First-principles data

crystal & system & theory & remark & Pt 4f7/2 core-level binding energy (CLBE, Fermi-level reference, aligned to one measured peak) [eV] & Pt 4f7/2 binding energy shift relative to the substrate peak [eV] \\
\hline
clean Pt(111) surface & surface Pt atom (bonded to 9 Pt, and to Ti of the adsorbate; level with the adsorbate-free surface's top heavy atom; one of 2 alike) beside the adsorbed product of the step TiCl3* → TiCl2* + Cl* (earlier: TiCl4 dissociates at its bond to Cl), θ = 0.94 nm⁻² & PBEsol ΔSCF on r2SCAN+rVV10 geometries & its lab check passed, but had no case like this; the program warned about the relaxation's electronic state; the product may have lower forms & 70.73 & -0.34 \\